Computed values

crystal  case  functional  remark  log10 of the uptake rate on W(110) over that on Si3N4 (150 °C)  log10 of the uptake rate on W(110) over that on Si3N4 (250 °C)
bare W(110) versus amorphous Si3N4 with 4.3 NH2 and 4.3 NH per nm²  initial uptake of HfCl4 after the inhibitor (dimethylamino)dimethyl(octyl)silane (100 Pa; a full layer wherever it stays), precursor at 10 Pa  transition-state theory on optB88-vdW//r2SCAN+rVV10 (no better than guessing on published processes)  r2SCAN+rVV10 missed its lab check on sticking probabilities; first steps on ideal surfaces, not a film's selectivity; one patch of a glass that a learned potential made; the slab has a lower form; this approach missed its lab check on selectivity; uptake on Si3N4 may be too high; uptake on W(110) is rough  -4.4  -5.3